First-principles data

S6SnZr2 (C2/m) by r²SCAN+rVV10 => formation energy -1.31 eV/atom
AgC2Sb (P-1) by r²SCAN+rVV10 => volume 16.8 Å³/atom
AgF4Tl (R-3m) by r²SCAN => electronic permittivity by r2SCAN 4.03
CoCr2Sc (P4mm) by r²SCAN => formation energy -0.10 eV/atom
BaBi2CdIn(112) surface (I-4m2) by r²SCAN+rVV10 => work function 3.65 eV
C3SbY2 (C2/m), spin polarization neglected by r²SCAN+rVV10 => volume 18.1 Å³/atom
NbPd2Se5Y (P-1) by r²SCAN+rVV10 => formation energy -0.99 eV/atom
Nb2O7V (P21) by r²SCAN+U+rVV10 => calculated least direct gap 1.22 eV
CoPb (P4/nmm) by r²SCAN (remark: the magnetic order is undecided) => largest atomic moment 1.94 μB, magnetisation 0.50 T, size of the spin polarisation at Fermi level 40 %, lead of parallel spins over the best other order 0.0 meV per magnetic atom
Cu2Ge2Zn (R-3m) by r²SCAN => net magnetic moment 0.00 μB/atom
BiLaO4Zn (P21), spin polarization neglected by r²SCAN+rVV10 => formation energy -2.14 eV/atom
alpha-dimagnesium diphosphate by r²SCAN => net magnetic moment 0.00 μB/atom
SnV3O9 (Cc) by r²SCAN+U => formation energy -2.22 eV/atom
CsNa5Te3 (P42/mnm) by HSEsol => volume 36.9 Å³/atom
GaSi2Zr (Cmcm) by r²SCAN => formation energy -0.42 eV/atom
chromous orthosilicate (Cr2SiO4) (Fddd) by r²SCANh => calculated least direct gap 3.58 eV, density 4.27 g/cm³, energy above competing phases 56 meV/atom
Cu2V6O15 (C2/m) by r²SCAN => density 4.22 g/cm³, energy above competing phases -5 meV/atom, cohesive energy 5.70 eV/atom, states at Fermi level 0.16 per eV per atom
Ti3CrCo4Si4 (Pm), (20-1) surface by GGA-PBEsol => surface energy 2.71 J/m2
MgTeTi (I4/mmm) by r²SCAN+rVV10 => volume 22.9 Å³/atom
Al2FeNiS5 (P63mc) by r²SCAN+rVV10 => volume 18.3 Å³/atom
Al3Cs3F18K2Ti (Cm) by HSE => calculated band gap 6.88 eV
CdLi2SiTe4 (I-42m) by evGW0 => calculated band gap 2.78 eV
Cr2InAs3 (Pmm2) by r²SCAN+rVV10 => largest atomic moment 2.99 μB, magnetisation 0.00 T, size of the spin polarisation at Fermi level 0.00 %, lead of parallel spins over the best other order -55 meV per magnetic atom
MnFe4In5O15 (Cmcm) by r²SCAN+U (remark: the magnetic order is undecided) => largest atomic moment 3.85 μB, magnetisation 0.16 T, lead of parallel spins over the best other order -183 meV per magnetic atom
AlCrFO4 (P4122) by r²SCAN+rVV10 => calculated least direct gap 2.65 eV
Ca5GeP2 (P63/mmc) by r²SCAN => formation energy -0.88 eV/atom
MnNbN (P4/nmm) by GGA-PBEsol => net magnetic moment 0.00 μB/atom
InGa3N4 (Pmc21) by r²SCANh => net magnetic moment 0.00 μB/atom
CaMgZr2N4 (R-3m), (01-15) surface by r²SCAN => surface energy 1.48 J/m2
Lu3MgN (Pm-3m) by r²SCAN => shear modulus 57.1 GPa, Young's modulus 141 GPa
Cs2O7Se2 (P1) by r²SCAN => density 3.77 g/cm³, cohesive energy 3.60 eV/atom
FeLi2MgO4 (Pmn21) by r²SCAN+U => largest atomic moment 3.17 μB, magnetisation 0.54 T, lead of parallel spins over the best other order 4 meV per magnetic atom